Calculated properties

Task: estimate the PBEsol result for the (11-20) surface of GaAl2P3 (P3m1) (7.7 Å film).
Answer: CBM depth below vacuum 4.4 eV

Q: What does PBE0@PBE give for a two-dimensional structure of monoclinic In6Se5S (Cm) (2-layer-thick film) (remark: doubtful)?
A: The CBM depth below vacuum is 4.1 eV.

Q: What does PBEsol give for monoclinic yttrium niobate(001) surface (P2/c) (d_slab = 10.5 Å)?
A: The CBM depth below vacuum is 3.7 eV.

Task: estimate the LAK result for zinc-blende titanium monocarbide(110) surface (d_slab = 11.6 Å).
Answer: CBM depth below vacuum 3.3 eV